Compound & Symmetry & System & Method & Remark & Electron effective mass [m₀] \\
\hline
BiRhBr6 & C2 & sheet, 1 layer & r2SCAN+rVV10 & - & 3.31 \\
K$_4$NaAt$_5$ & R$\bar{3}$m & - & mBEEF & - & 0.30 \\
MgZn4O5 & I4/mmm & - & DFT-PBEsol & doubtful: it relaxed to a cell whose proportions differ from the given one's by over 8% & 0.21 \\
Cs$_2$PbSbH & P2$_1$/m & - & DFT-r2SCAN & - & 0.19 \\
In$_3$AlO$_6$ & P$\bar{6}$m2 & - & DFT-r2SCAN & - & 0.24 \\
Ca$_2$MgSe$_3$ & Immm & - & DFT-PBEsol & doubtful & 0.39 \\
YScAl$_2$O$_6$ & Pmn2$_1$ & - & rMS-RPBEl & doubtful & 5.62 \\
HfZrSi$_4$C$_6$ & Cm & - & mTASK & - & 0.32 \\
Ca$_7$MgC$_{16}$ & Fmmm & - & DFT-r2SCAN & - & 0.50 \\
MnSn$_2$O$_2$Cl$_2$ & C2/m & - & rVV10 & not the ground state & 0.41 \\
silver antimony disulfide (AgSbS$_2$) & Pnma & - & optPBE-vdW & - & 0.37 \\
Cs$_4$Te$_5$Se & Cm & - & DFT-r2SCAN & - & 0.44 \\
CaMg$_3$C$_6$ & Pm & - & GLLB-SC & - & 0.65 \\
BaSrBiAt & R3m & - & DFT-r2SCAN & - & 0.18 \\
BeCdSSe & P3m1 & - & DFT-r2SCAN & - & 0.19 \\
AlIn2Se3 & P1 & sheet, 1 layer & r2SCAN+D3(BJ) & - & 0.22 \\
K$_4$Li$_3$AgTi$_2$S$_8$ & P1 & - & DFT-PBEsol & doubtful: the gap is so narrow that the bands may be inverted & 7.23 \\
Cd$_3$Zn$_2$Te$_4$Se & Cm & - & GAM & - & 0.05 \\
Y$_6$S$_3$Te$_5$Se & Cm & - & r2SCAN+rVV10 & doubtful & 0.60 \\
CdZn$_4$S$_2$Te$_3$ & Cm & - & DFT-PBEsol & - & 0.10 \\
CaSn$_2$Se$_3$ & C2/m & - & HISS & doubtful & 0.18 \\
SrSe$_3$ & P$\bar{4}$2$_1$m & - & r2SCAN+rVV10 & - & 0.63 \\
HfTiSiGeO$_8$ & Imm2 & - & BEEF-vdW & - & 0.89 \\
YLuO$_3$ & R3c & - & MS-PBEl & - & 0.45 \\
Bi$_3$Sb$_3$S$_4$Te$_5$ & P1 & 2D sheet, 1 layer & r2SCAN+D3(BJ) & - & 0.16 \\
Mg$_4$Zn$_3$CdTe$_8$ & C2 & - & r2SCAN+D3(BJ) & - & 0.16 \\
LiAgAl$_2$S$_4$ & I$\bar{4}$ & - & DFT-PBEsol & - & 0.27 \\
orthorhombic inverse perovskite Sr$_3$SiO & - & - & DFT-PBEsol & doubtful: the gap is so narrow that the bands may be inverted & 0.12 \\
HgHI & P1 & 2D sheet, 1 layer & GLLB-SC & - & 0.33 \\
Cd$_2$BiSbO$_6$ & R3 & - & revTPSS & - & 0.76 \\
Cs2NiH4 & I4/mmm & - & DFT-PBEsol & - & 0.55 \\
HfZrSe$_4$ & Pc & - & DFT-r2SCAN & doubtful & 1.35 \\